1. TiSi(210) covered by Ta4N5(001): r2SCAN+rVV10 work of separation 1.89 J/m², minimum atom–atom distance between film and substrate 1.84 Å, Φ(Ta4N5) − Φ(TiSi) -1.60 eV